DFT results

Within r²SCAN on HSE06 geometries, a substitutional Tc impurity at the Mg site (Tc(Mg)) in rock-salt magnesium monoxide (charge +1, spin 1, about D4h symmetry, nucleus: Mg with 6 O at 2.07 to 2.14 Å, 3.02 Å from the atom with the most spin, mean of 8 alike) is found to have a quadrupole coupling eQVzz/h of ²⁵Mg of -1.44 MHz and a net spin on the atom (in its Voronoi cell) of 0.002 electrons.
A substitutional Mg impurity at the Al site (Mg(Al)) in θ-aluminum(III) oxide in C2/m, no. 12 (charge 0, spin 1/2, on the Al site with 6 O at a mean 1.93 Å, about C1 symmetry, nucleus: Mg with 6 O at 1.96 to 2.12 Å, part of the defect, 2.12 Å from the atom with the most spin) was studied in PBEsol on HSE06 geometries (remark: HSE06, which gave the structure, may spread the hole too far), where its quadrupole coupling eQVzz/h of ²⁵Mg equals 5.46 MHz and its net spin on the atom (in its Voronoi cell) equals -0.003 electrons.